Dy3O4Br (Cmcm) was studied in GGA-PBE, where its ρ equals 7.45 g/cm3 and its formation energy with respect to competing phases equals -4 meV atom⁻¹.
Sc2WOs3 (P63/mmc) was studied in r²SCAN, where its ρ equals 13.78 g/cm3, its formation energy with respect to competing phases equals -4 meV atom⁻¹, its energy of cohesion equals 7.11 eV atom⁻¹ and its N(E_F) equals 0.86 per eV per atom.
Within r2SCAN+rVV10, RbBeCl3 (C2/m) is found to have a ρ of 2.67 g/cm3, a formation energy with respect to competing phases of -5 meV atom⁻¹ and an energy of cohesion of 3.75 eV atom⁻¹.
Within r2SCAN+U, CaNiO3 (Pnma) is found to have a ρ of 4.43 g/cm3 and a formation energy with respect to competing phases of 12 meV atom⁻¹.
Within r²SCAN, Ra2MgTeO6 (Fm-3m) is found to have a ρ of 8.20 g/cm3, a formation energy with respect to competing phases of -47 meV atom⁻¹ and an energy of cohesion of 4.81 eV atom⁻¹.
Within r²SCAN, LiCu5Si2 (Amm2) is found to have a ρ of 6.76 g/cm3, a formation energy with respect to competing phases of 66 meV atom⁻¹, an energy of cohesion of 3.89 eV atom⁻¹ and a N(E_F) of 0.26 per eV per atom.
Within r2SCAN+rVV10, BaAgTeF (P4/nmm) is found to have a ρ of 6.65 g/cm3, a formation energy with respect to competing phases of -57 meV atom⁻¹ and an energy of cohesion of 4.41 eV atom⁻¹.
Within r²SCAN, CsCdI3 (Pnma) is found to have a ρ of 4.90 g/cm3, a formation energy with respect to competing phases of 42 meV atom⁻¹ and an energy of cohesion of 2.24 eV atom⁻¹.